Calculations on the gas-phase reaction AlMe2(nBu) → AlMe2 + nBu with PBE0-D3(BJ) yield a R(Al-C_LG) in the reactant, LG = leaving group of 1.970 Å, a total Wiberg-Mayer bond order to the leaving ligand of 0.80, a relaxed stretching force constant of the bond being broken of 216 N/m, a Σq_Bader over the atoms of the leaving ligand, reactant state of -0.76 e and a vertical bond dissociation energy, electronic energy only of 369 kJ/mol.
With DFT-r2SCAN, we obtain for a Zn atom (neighbours O at 1.92 and 2.00 Å; H at 1.62 and 1.67 Å; nearest metal Ga at 3.01 Å; 1.62 Å from the defect) at an O vacancy holding two H (charge +1; as two H on metals; the missing O was bonded to 1 Ga and 2 Zn; nearest metals Zn at 1.7 Å, Zn at 2.6 Å, Ga at 3.5 Å, Zn at 3.5 Å and Zn at 3.5 Å) in InGaZnO4 with an amorphous structure (remark: a learned potential made the glass; the isotropic part lacks core polarization; this form is never the stable one in HSE06) an isotropic ⁶⁷Zn hyperfine coupling constant of -83.0 MHz, a principal value of A(⁶⁷Zn) with the smallest magnitude of -59.0 MHz, a ⁶⁷Zn HFC tensor principal value of intermediate magnitude of -89.0 MHz and a principal ⁶⁷Zn HFCC (largest in magnitude) of -102 MHz.